Compound & Case & Method & Remark & Thermochemical threshold energy at 0 K [eV] \\
\hline
gas-phase electron-impact dissociative ionization e + PH$_{2}$(SH) → PH$_{2}$⁺ + SH + 2e & - & ωB97M-V//ωB97X-D3(BJ) & not checked against measurements & 12.52 \\
F-loss channel forming SiHBr⁻ in DEA to gaseous SiHFBr & - & B2GP-PLYP-D3(BJ)//ωB97X-D3(BJ) & not checked against measurements & 3.85 \\
gas-phase dissociative electron attachment e⁻ + TiF4(NCMe) → TiF3(NCMe)⁻ + F & NCMe: acetonitrile & r2SCAN-D4//ωB97X-D3(BJ) & not checked against measurements; a ground state's spin is unsure & 4.54 \\
BiH$_{2}$ + H⁺ + 2e⁻ channel in the electron ionization of gas-phase BiH$_{3}$ & - & ωB97M-V//ωB97X-D3(BJ) & not checked against measurements & 15.92 \\
the gas-phase dissociative ionization e⁻ + Cu(dmap) → Cu⁺ + dmap + 2 e⁻ & dmap: 1-dimethylamino-2-propoxo & B2GP-PLYP-D3(BJ)//ωB97X-D3(BJ) & not checked against measurements & 11.09 \\
the gas-phase ion-pair formation e⁻ + Mo(O)Me → MoO⁺ + CH3⁻ + e⁻ & - & PBE0-D3(BJ)//ωB97X-D3(BJ) & not checked against measurements; a ground state's spin is unsure & 10.51 \\
the gas-phase ion-pair formation e⁻ + GaBr3 → GaBr2⁺ + Br⁻ + e⁻ & - & PBE0-D3(BJ)//ωB97X-D3(BJ) & not checked against measurements & 8.04 \\
the gas-phase dissociative ionization e⁻ + W(PF3) → W⁺ + PF3 + 2 e⁻ & - & PBE0-D3(BJ)//ωB97X-D3(BJ) & not checked against measurements; a ground state's spin is unsure & 8.83 \\
I-loss channel forming AlH⁻ in DEA to gaseous AlHI & - & r2SCAN-D4//ωB97X-D3(BJ) & not checked against measurements & 2.13 \\
CF$_{2}$CFCF + F⁺ + 2e⁻ channel in the electron ionization of gas-phase CF$_{2}$CFCF$_{2}$ & parent molecule: pentafluoroallyl radical & CCSD(T)//ωB97X-D3(BJ) & not checked against measurements & 21.60 \\
the gas-phase ion-pair formation e⁻ + SiH2I → SiHI⁺ + H⁻ + e⁻ & - & ωB97M-V//ωB97X-D3(BJ) & not checked against measurements & 10.43 \\
ionizing collision of an electron with a free BiI molecule yielding Bi + I⁺ + 2e & - & ωB97M-V//ωB97X-D3(BJ) & not checked against measurements & 12.39 \\
PF + Br⁺ + 2e⁻ channel in the electron ionization of gas-phase PFBr & - & r2SCAN-D4//ωB97X-D3(BJ) & not checked against measurements & 14.79 \\
reaction InHBr$_{2}$(g) + e⁻ → InBr$_{2}$(g) + H⁻(g) & - & r2SCAN-D4//ωB97X-D3(BJ) & not checked against measurements & 1.98 \\
Cl⁻ + Ir(OH)⁺ ion-pair channel of gas-phase IrCl(OH) under electron impact & - & ωB97M-V//ωB97X-D3(BJ) & not checked against measurements & 9.14 \\
gas-phase dissociative electron attachment e⁻ + ZnEt(OSiH3) → ZnEt + SiH3O⁻ & - & ωB97M-V//ωB97X-D3(BJ) & not checked against measurements & 1.44 \\
TaCl$_{3}$ + Cl⁺ + 2e⁻ channel in the electron ionization of gas-phase TaCl$_{4}$ & - & PBE0-D3(BJ)//ωB97X-D3(BJ) & not checked against measurements; a ground state's spin is unsure & 17.38 \\
the gas-phase ion-pair formation e⁻ + WMe → W⁺ + CH3⁻ + e⁻ & - & PBE0-D3(BJ)//ωB97X-D3(BJ) & not checked against measurements & 10.53 \\
CCl$_{2}$Br + Br⁺ + 2e⁻ channel in the electron ionization of gas-phase CCl$_{2}$Br$_{2}$ & - & r2SCAN-D4//ωB97X-D3(BJ) & - & 13.90 \\
gas-phase dissociative ionization e⁻ + FeCpCl → FeCp + Cl⁺ + 2 e⁻ & - & ωB97M-V//ωB97X-D3(BJ) & not checked against measurements; a ground state's spin is unsure & 17.90 \\
gas-phase electron-impact dissociative ionization e + TaBr$_{2}$ → TaBr⁺ + Br + 2e & - & ωB97M-V//ωB97X-D3(BJ) & not checked against measurements; a ground state's spin is unsure & 11.71 \\
gas-phase dissociative electron attachment e⁻ + CoMe2 → CoMe⁻ + CH3 & - & CCSD(T)//ωB97X-D3(BJ) & not checked against measurements; a ground state's spin is unsure & 1.58 \\
gas-phase ion-pair formation e⁻ + WO2(OiPr)2 → WO(OiPr)2⁺ + O⁻ + e⁻ & - & r2SCAN-D4//ωB97X-D3(BJ) & not checked against measurements & 12.50 \\
the gas-phase dissociative electron attachment e⁻ + PtCp(OH) → Pt(OH) + Cp⁻ & - & ωB97M-V//ωB97X-D3(BJ) & not checked against measurements & 1.50 \\